Computed values

- monoclinic O2Zr (P21/c), Ge_{Zr}-Ge_{Zr} associate, charge +1, spin 1/2, about Ci symmetry, nucleus: Zr with 7 O at 2.05 to 2.30 Å, 4.52 Å from the atom with the most spin, mean of 2 alike: PBEsol on HSE06 geometries ⁹¹Zr nuclear quadrupole coupling constant (NQCC) -26.5 MHz, N↑ − N↓ in the atom's Voronoi cell 0.001 electrons